First-principles data

Crystal & Symmetry & Method & Remark & Result \\
\hline
FeCoO4 & Imm2 & HSE06 & doubtful & formation enthalpy -1.0 eV/atom \\
Ag3 Ru1 Sc4 & P4/mmm & PET-OMat-S (machine-learned potential) & - & c44 43.89 GPa; νH 0.324; longitudinal acoustic velocity (polycrystalline average) 4.595 km s⁻¹; transverse elastic wave velocity in the polycrystal 2.347 km s⁻¹; Debye temperature ΘD from the average sound velocity 291.7 K \\
Mg1 Ru2 Ta1 & P4/mmm & PBEsol+SOC & - & c13 107.5 GPa; c33 250.3 GPa; c44 80.83 GPa; νH 0.280; longitudinal acoustic velocity (polycrystalline average) 5.246 km s⁻¹; transverse elastic wave velocity in the polycrystal 2.899 km s⁻¹ \\
Co7 Cu1 Ni2 & P3m1 & PBEsol & - & formation enthalpy 0.0 eV/atom \\